{"formula": "nitrogen-containing SiO2 on the ±(0001) surfaces of 4H-SiC", "case": "C atom (bonded to 2 H at 1.08 to 1.10 Å and 2 Si at 1.94 to 1.98 Å; bonded to the added H; 0.7 Å into the amorphous SiO2 from the interface at the Si face (0001) of 4H-SiC) at interstitial H (charge +1; 1.6 Å into the amorphous SiO2 from the interface at the Si face (0001) of 4H-SiC) in a stack", "xc": "HSE", "remark": "one small model of the interface", "carbon partial atomic charge (IAO scheme, ground state) [e]": -0.79}
{"formula": "Al2O3/4H-SiC(0001)", "case": "C atom (bonded to 1 O at 1.46 Å and 3 Si at 1.88 to 1.90 Å; 1.0 Å into the 4H-SiC from the interface at the C face (000-1) of 4H-SiC) in a stack", "xc": "HSE", "remark": "one small model of the interface", "carbon partial atomic charge (IAO scheme, ground state) [e]": -0.57}